Formula	Space group	Case	Functional	Ca–As nearest-neighbour bond length for charge 0 [Å]	Ca displacement from the ideal lattice site, charge state 0 [Å]	Ca–As nearest-neighbour bond length for charge -1 [Å]	Ca displacement from the ideal lattice site, charge state -1 [Å]
luzonite Ga3AlAs4	#215	Ca replacing Ga (CaGa), alloy with ordered site occupancies	hybrid DFT (HSE06)	2.76	0.39	2.72	0.05